Simulation summary

Q: What does HSE06 give for Hf₃TiIn (Cmcm)?
A: The average DOS within approximately ±0.2 eV of the Fermi level is 0.649 states/eV per atom.

Q: What does LDA (VWN) give for a (110) slab of Pt₂Au (I4/mmm) (9.9 Å thick layer)?
A: The average DOS within approximately ±0.2 eV of the Fermi level is 1.395 states/eV per atom.